Relaxed structures from a DFT study of O on P's site at the perfect screw dislocation in InP (F-43m)

They can include metastable forms and reference structures, such as a clean host or a free molecule. Learned potentials proposed many of the starting structures, and made any amorphous part.

The defect in the dipole's cell (In288OP287, net moment 1 μB), relaxed in r2SCAN:
576
Lattice="22.1075 -20.4519 2.0873 21.4886 20.4519 -2.0897 0 0 16.707" pbc="T T T"
In 31.324 10.634 -1.023
P 14.396 9.732 -0.805
P 28.903 9.824 -0.802
In 14.39 7.175 -0.709
P 26.498 6.421 -0.609
P 21.65 9.804 -0.569
In 16.805 10.593 -0.638
In 24.059 10.677 -0.613
P 16.807 13.148 -0.602
In 26.463 14.108 -0.637
P 19.252 6.374 -0.545
In 21.658 7.247 -0.525
P 24.053 13.235 -0.537
In 19.209 14.023 -0.505
In 19.282 3.822 -0.386
P 19.189 16.576 -0.34
In 21.585 17.464 -0.319
In 35.021 0.224 -0.009
In 42.344 0.415 0.028
P 21.481 20.009 -0.022
In 6.017 0.5 0.111
P 26.762 -3.798 0.403
In 14.7 -3.077 0.413
In 31.486 0.429 0.39
P 5.915 3.039 0.418
In 29.169 -2.921 0.509
In 37.374 3.707 0.466
P 12.348 -4.05 0.74
P 34.964 2.775 0.656
In 8.324 3.853 0.679
In 12.286 -6.569 0.821
P 8.328 6.421 0.781
P 31.644 -7.187 0.853
In 32.558 7.212 0.915
P 10.749 9.787 1.011
P 32.553 9.777 1.028
In 10.745 7.22 1.127
P 9.839 -7.258 1.186
In 34.034 -6.319 1.223
P 30.13 6.437 1.224
In 13.172 10.599 1.242
P 34.006 -3.727 1.301
In 30.164 3.889 1.263
In 27.696 10.695 1.314
P 13.229 2.89 1.377
P 15.615 6.338 1.413
P 27.698 13.259 1.413
P 11.148 -0.615 1.523
In 18.025 7.202 1.526
In 25.284 7.279 1.481
P 18.021 9.759 1.465
P 25.281 9.837 1.462
In 20.428 10.631 1.521
In 15.588 13.988 1.478
P 4.944 -3.785 1.647
In 7.342 -2.877 1.567
P 27.761 3.004 1.614
In 15.626 3.78 1.578
P 22.876 6.405 1.569
P 20.421 13.188 1.58
In 22.825 14.064 1.571
In 36.445 -3.052 1.673
P 20.497 2.965 1.733
In 22.896 3.849 1.72
P 22.793 16.617 1.75
In 27.775 0.442 1.942
P 25.386 -0.415 2.048
In 13.458 0.382 2.002
P 18.205 -0.466 2.11
P 36.301 -0.513 2.08
In 20.598 0.421 2.056
In 38.715 0.381 2.127
In 2.373 0.455 2.086
P 7.233 -0.356 2.176
P 20.795 -17.489 2.409
In 23.198 -16.602 2.415
P 23.109 -3.837 2.386
In 18.284 -3.016 2.383
In 25.512 -2.952 2.44
P 15.886 -3.896 2.526
P 38.649 2.921 2.515
In 4.713 3.877 2.523
P 23.178 -14.046 2.566
In 18.315 -13.279 2.61
In 25.586 -13.175 2.645
In 20.733 -9.831 2.613
P 20.731 -7.271 2.557
In 23.139 -6.392 2.563
P 15.904 -14.169 2.719
P 18.324 -10.714 2.669
P 25.591 -10.613 2.671
P 28.011 -7.174 2.72
In 15.895 -6.452 2.666
P 30.474 -3.746 2.705
In 11.038 -3.021 2.699
In 28 -9.734 2.813
P 9.55 3.124 2.839
In 33.782 3.772 2.836
In 13.487 -9.866 2.887
P 13.491 -7.309 2.923
In 30.434 -6.319 2.904
P 33.785 6.341 2.957
In 9.481 0.588 3.092
In 31.334 10.665 3.151
P 35.285 -7.295 3.287
In 8.628 -6.334 3.318
In 31.287 0.614 3.256
P 11.982 6.347 3.267
In 28.913 7.279 3.346
P 31.343 3.15 3.396
In 11.986 3.776 3.39
P 14.385 9.757 3.374
P 28.913 9.84 3.376
P 8.664 -3.759 3.519
In 32.861 -3.001 3.495
In 14.394 7.196 3.47
In 16.801 10.597 3.542
In 26.46 14.097 3.532
P 19.242 6.358 3.632
P 26.502 6.432 3.56
In 21.649 7.237 3.649
P 21.646 9.795 3.608
In 24.055 10.668 3.562
P 16.799 13.153 3.578
P 24.051 13.226 3.638
P 37.701 -3.913 3.722
P 16.85 2.922 3.717
In 26.525 3.876 3.679
In 19.204 14.028 3.675
In 3.704 -2.949 3.782
P 24.123 3.004 3.819
In 19.259 3.801 3.792
P 19.18 16.582 3.848
In 40.092 -3.023 3.852
In 21.577 17.47 3.868
P 40.011 -0.475 4.146
P 29.032 -0.358 4.076
In 16.894 0.384 4.133
In 24.206 0.458 4.117
P 14.456 -0.487 4.249
P 3.528 -0.415 4.166
P 21.824 -0.442 4.151
In 42.397 0.418 4.181
P 21.468 20.016 4.181
In 35.279 0.382 4.28
In 5.902 0.455 4.251
P 24.419 -17.451 4.484
In 19.567 -16.65 4.522
P 19.502 -3.873 4.479
In 21.9 -2.989 4.454
In 19.524 -6.428 4.642
P 26.747 -3.784 4.577
In 14.635 -3.033 4.588
P 5.939 3.018 4.597
P 19.55 -14.093 4.682
P 26.799 -14.02 4.739
In 21.958 -13.213 4.66
P 21.955 -10.654 4.705
In 24.366 -9.78 4.745
P 17.12 -7.304 4.738
P 24.362 -7.22 4.673
In 29.15 -2.885 4.66
P 32.971 -0.616 4.74
In 37.439 3.782 4.655
In 14.713 -13.286 4.839
In 17.122 -9.86 4.771
In 26.772 -6.344 4.772
P 35.039 2.897 4.845
In 29.208 -13.169 4.924
P 14.717 -10.731 4.931
P 29.209 -10.613 4.917
P 12.195 -3.779 4.889
In 8.322 3.963 4.901
P 31.64 -7.249 5.033
In 12.233 -6.373 4.989
P 8.313 6.495 4.973
In 32.551 7.223 5.086
In 31.631 -9.808 5.15
P 10.752 9.786 5.195
P 32.551 9.786 5.199
In 10.752 7.225 5.304
P 9.835 -7.219 5.365
In 34.089 -6.564 5.395
P 30.12 6.463 5.431
P 34.152 -4.044 5.458
In 30.097 3.914 5.505
In 13.177 10.58 5.459
In 27.685 10.698 5.485
P 13.211 2.83 5.591
P 15.604 6.322 5.593
P 18.018 9.752 5.642
P 25.276 9.831 5.636
P 27.681 13.254 5.592
In 7.364 -2.922 5.72
P 22.872 6.405 5.742
In 18.018 7.192 5.704
In 25.278 7.273 5.654
In 20.428 10.629 5.698
In 15.587 13.981 5.669
In 22.831 14.067 5.746
P 4.951 -3.8 5.819
In 36.504 -3.086 5.825
P 27.71 3.05 5.801
In 15.612 3.755 5.769
P 20.423 13.188 5.756
P 20.495 2.965 5.902
In 22.894 3.851 5.886
P 22.805 16.624 5.926
In 9.454 0.553 6.046
In 27.79 0.511 6.103
P 18.196 -0.479 6.202
P 36.574 -0.548 6.228
P 25.405 -0.399 6.24
In 20.578 0.417 6.185
P 7.113 -0.415 6.306
In 38.905 0.395 6.299
In 2.371 0.454 6.306
In 13.355 0.347 6.437
In 18.271 -3.024 6.541
P 20.802 -17.489 6.581
In 23.202 -16.606 6.587
P 23.114 -3.828 6.573
In 25.516 -2.941 6.623
P 23.181 -14.05 6.74
P 20.735 -7.259 6.742
In 23.142 -6.385 6.746
P 15.875 -3.908 6.658
P 38.689 2.924 6.687
In 4.711 3.875 6.676
In 18.339 -13.247 6.79
In 25.588 -13.178 6.823
P 25.581 -10.621 6.846
In 20.742 -9.817 6.796
In 15.894 -6.463 6.824
P 30.404 -3.808 6.843
P 15.931 -14.113 6.908
P 18.334 -10.688 6.855
P 27.987 -7.208 6.889
In 13.485 -9.863 7.022
In 27.994 -9.767 6.984
P 13.481 -7.305 7.019
P 32.969 -0.635 6.991
P 9.539 2.989 6.972
In 33.772 3.79 7.015
In 30.405 -6.371 7.066
In 11.044 -3.127 7.132
P 33.771 6.354 7.133
In 31.325 10.648 7.332
In 32.835 -3.166 7.422
P 11.967 6.345 7.445
P 35.288 -7.322 7.541
In 8.609 -6.353 7.509
In 11.938 3.778 7.545
In 28.883 7.322 7.525
P 11.149 -0.611 7.614
P 31.335 3.076 7.567
P 14.391 9.735 7.572
P 28.896 9.866 7.556
P 8.615 -3.794 7.733
P 26.487 6.441 7.744
In 14.388 7.176 7.655
In 16.803 10.589 7.722
In 24.063 10.674 7.74
In 26.466 14.104 7.717
P 19.255 6.373 7.811
In 21.662 7.245 7.83
P 21.654 9.802 7.786
P 16.802 13.145 7.762
P 24.055 13.232 7.818
P 37.686 -3.919 7.925
P 16.887 2.935 7.9
In 26.488 3.888 7.888
In 19.206 14.023 7.854
In 40.076 -3.027 8.044
In 3.718 -2.937 7.955
P 24.094 3.004 7.998
In 19.285 3.821 7.969
P 19.182 16.577 8.027
In 21.578 17.464 8.043
In 35.17 0.326 8.195
P 21.756 -0.439 8.32
P 28.877 -0.441 8.285
In 17.106 0.406 8.307
In 24.141 0.457 8.275
In 31.158 0.633 8.272
P 14.773 -0.531 8.401
P 40 -0.485 8.398
P 3.611 -0.399 8.357
In 42.378 0.416 8.397
P 21.469 20.008 8.366
In 6.013 0.498 8.471
In 21.88 -2.985 8.63
P 24.415 -17.448 8.665
In 19.595 -16.635 8.703
P 19.478 -3.866 8.654
In 21.969 -13.21 8.837
In 19.511 -6.422 8.822
P 26.74 -3.804 8.754
In 14.703 -3.073 8.767
P 5.914 3.039 8.776
In 37.414 3.744 8.81
P 19.564 -14.083 8.859
P 26.802 -14.019 8.918
P 21.96 -10.654 8.883
In 24.368 -9.784 8.925
P 17.102 -7.29 8.919
P 24.359 -7.227 8.852
In 26.768 -6.361 8.95
In 29.159 -2.966 8.868
In 14.702 -13.257 9.02
In 17.11 -9.85 8.952
P 35.008 2.823 8.98
In 8.323 3.854 9.036
In 29.205 -13.149 9.135
P 14.692 -10.693 9.108
P 29.21 -10.596 9.107
P 12.351 -4.045 9.094
P 8.328 6.422 9.14
P 31.63 -7.232 9.208
In 12.29 -6.563 9.175
In 31.638 -9.796 9.332
In 32.559 7.23 9.274
P 10.748 9.79 9.377
P 32.554 9.791 9.384
P 9.842 -7.246 9.539
In 10.745 7.223 9.487
In 34.04 -6.419 9.573
P 34.033 -3.848 9.606
In 30.085 3.994 9.647
P 30.111 6.518 9.593
In 13.165 10.62 9.62
P 13.231 2.892 9.733
In 27.696 10.7 9.686
P 15.616 6.341 9.775
In 25.283 7.283 9.845
P 18.022 9.759 9.824
P 25.282 9.84 9.82
P 27.7 13.263 9.773
In 15.576 14.005 9.832
In 7.343 -2.877 9.923
P 11.15 -0.612 9.877
In 15.628 3.781 9.936
P 22.878 6.405 9.927
In 18.027 7.202 9.883
In 20.43 10.631 9.876
P 20.42 13.187 9.936
In 22.826 14.062 9.925
P 4.946 -3.788 10.003
In 36.444 -3.035 9.987
P 27.719 3.031 9.964
P 20.498 2.964 10.091
In 22.897 3.849 10.084
P 22.792 16.615 10.108
In 27.651 0.479 10.317
P 36.267 -0.502 10.366
P 25.301 -0.424 10.402
In 13.46 0.384 10.358
In 20.598 0.42 10.419
P 18.205 -0.466 10.467
P 7.235 -0.356 10.532
In 38.687 0.373 10.465
In 2.363 0.454 10.457
P 23.104 -3.838 10.743
In 18.286 -3.016 10.74
P 20.807 -17.488 10.768
In 23.206 -16.6 10.773
In 25.507 -2.957 10.802
P 23.18 -14.045 10.922
P 20.73 -7.268 10.914
In 23.137 -6.392 10.923
P 15.887 -3.894 10.881
P 38.645 2.915 10.865
In 4.713 3.881 10.882
In 18.329 -13.263 10.964
In 25.587 -13.177 11
P 18.328 -10.702 11.024
P 25.585 -10.618 11.026
In 20.737 -9.826 10.97
In 15.897 -6.449 11.022
P 30.439 -3.79 11.031
P 15.918 -14.142 11.068
P 27.995 -7.189 11.072
In 11.04 -3.019 11.054
In 13.49 -9.858 11.243
In 27.993 -9.744 11.166
P 9.552 3.127 11.194
In 33.797 3.761 11.172
P 13.492 -7.303 11.278
In 30.415 -6.347 11.25
P 33.782 6.331 11.303
In 9.483 0.591 11.445
In 31.202 0.607 11.469
In 31.335 10.662 11.514
P 11.983 6.353 11.625
P 35.265 -7.269 11.691
In 8.631 -6.332 11.675
In 32.836 -2.987 11.681
P 31.342 3.124 11.665
In 11.987 3.78 11.746
In 28.914 7.279 11.748
P 14.382 9.771 11.741
In 14.393 7.206 11.829
P 28.913 9.84 11.75
P 8.666 -3.758 11.874
P 26.501 6.436 11.927
In 16.799 10.609 11.895
In 24.056 10.667 11.921
P 16.791 13.167 11.931
In 26.461 14.097 11.891
P 19.245 6.355 11.988
In 21.651 7.236 12.007
P 21.648 9.793 11.962
P 24.053 13.224 11.993
In 19.199 14.033 12.027
P 37.667 -3.893 12.068
In 3.703 -2.952 12.138
P 16.853 2.919 12.072
In 26.523 3.882 12.062
In 40.062 -3.016 12.208
P 24.125 3.001 12.184
In 19.262 3.799 12.151
P 19.165 16.589 12.198
In 21.565 17.47 12.219
P 28.976 -0.354 12.36
P 39.926 -0.473 12.532
P 3.531 -0.417 12.527
P 21.822 -0.442 12.519
In 16.897 0.382 12.491
In 24.204 0.456 12.509
P 21.45 20.016 12.531
P 14.458 -0.488 12.605
In 35.074 0.305 12.565
In 42.332 0.413 12.554
In 5.903 0.457 12.608
P 24.419 -17.45 12.845
P 19.502 -3.875 12.836
In 21.901 -2.989 12.814
P 32.799 -0.725 12.765
In 19.563 -16.652 12.876
P 26.767 -3.773 12.93
In 14.636 -3.034 12.943
P 19.551 -14.094 13.037
In 21.959 -13.212 13.017
P 24.37 -7.214 13.03
In 19.523 -6.429 13
In 29.179 -2.862 13.005
P 5.941 3.021 12.953
In 37.397 3.748 13
P 26.803 -14.014 13.095
P 21.959 -10.652 13.061
In 17.121 -9.863 13.128
In 24.37 -9.775 13.102
P 17.119 -7.306 13.094
In 26.781 -6.331 13.131
In 14.712 -13.29 13.194
P 12.196 -3.78 13.244
P 35.003 2.844 13.186
In 29.211 -13.156 13.282
P 14.715 -10.735 13.285
P 29.215 -10.598 13.272
In 12.234 -6.375 13.346
In 8.324 3.97 13.256
P 8.317 6.504 13.328
P 31.644 -7.214 13.39
In 32.553 7.192 13.448
In 31.634 -9.775 13.51
P 10.753 9.806 13.55
P 32.549 9.761 13.555
P 9.836 -7.221 13.723
In 10.754 7.242 13.658
In 34.066 -6.435 13.785
P 34.071 -3.894 13.819
P 30.146 6.359 13.787
In 13.169 10.625 13.813
P 13.212 2.829 13.943
In 30.154 3.775 13.896
P 15.608 6.318 13.942
In 27.685 10.695 13.854
In 25.278 7.271 14.022
P 18.019 9.755 13.99
P 25.276 9.829 13.996
In 20.428 10.631 14.048
P 27.68 13.251 13.952
In 15.582 14.005 14.022
In 7.366 -2.922 14.073
In 15.612 3.752 14.121
P 22.872 6.403 14.101
In 18.018 7.195 14.055
P 20.424 13.19 14.103
In 22.831 14.068 14.097
P 4.954 -3.801 14.173
In 36.46 -3.072 14.174
P 27.73 3.023 14.16
P 20.5 2.963 14.261
In 22.9 3.85 14.252
P 22.806 16.624 14.271
In 9.458 0.554 14.397
In 27.876 0.487 14.499
P 18.199 -0.481 14.561
P 36.35 -0.539 14.607
P 25.459 -0.394 14.606
In 20.583 0.416 14.553
P 7.119 -0.415 14.658
In 38.731 0.368 14.678
In 2.357 0.456 14.656
In 13.354 0.345 14.79
P 20.788 -17.491 14.94
In 23.192 -16.606 14.944
P 23.127 -3.826 14.929
In 18.27 -3.026 14.897
P 15.874 -3.913 15.013
In 25.532 -2.936 14.977
P 38.645 2.909 15.044
In 4.709 3.881 15.029
P 23.184 -14.047 15.096
In 18.326 -13.261 15.143
P 20.738 -7.262 15.098
In 23.146 -6.383 15.101
In 25.593 -13.162 15.177
P 18.33 -10.699 15.209
P 25.602 -10.601 15.2
In 20.739 -9.821 15.15
P 28.038 -7.153 15.242
In 15.891 -6.469 15.18
P 30.494 -3.666 15.202
P 15.919 -14.139 15.259
In 28.016 -9.723 15.336
P 9.54 2.99 15.323
In 13.481 -9.876 15.379
P 13.478 -7.316 15.374
In 30.459 -6.255 15.417
In 33.749 3.739 15.371
In 11.043 -3.129 15.486
P 33.772 6.313 15.491
In 32.895 -2.767 15.798
P 11.968 6.346 15.793
P 35.272 -7.267 15.904
In 8.608 -6.356 15.865
P 31.401 2.824 15.929
In 11.938 3.779 15.895
In 28.908 7.268 15.87
P 11.149 -0.613 15.967
P 8.615 -3.797 16.087
P 37.662 -3.896 16.279
In 3.719 -2.936 16.304
P 16.886 2.932 16.251
In 26.518 3.866 16.254
In 40.059 -3.025 16.397
O 33.129 -0.715 16.364
P 24.113 2.998 16.356
P 29.082 -0.411 16.628
In 24.183 0.45 16.639
P 39.954 -0.481 16.731
P 3.615 -0.397 16.697
P 21.785 -0.436 16.679
In 17.102 0.404 16.66
P 14.77 -0.535 16.755
P 24.412 -17.446 17.017
P 19.482 -3.866 17.007
In 21.885 -2.983 16.981
In 19.56 -16.652 17.057
P 19.551 -14.096 17.212
In 21.959 -13.216 17.189
P 21.961 -10.658 17.235
P 24.372 -7.223 17.204
In 19.509 -6.424 17.174
P 26.806 -14.012 17.27
In 17.104 -9.859 17.306
In 24.371 -9.781 17.277
P 17.101 -7.297 17.273
In 26.784 -6.352 17.3
In 14.695 -13.279 17.375
In 29.208 -13.134 17.487
P 14.689 -10.711 17.463
P 29.22 -10.576 17.458
In 31.644 -9.759 17.682
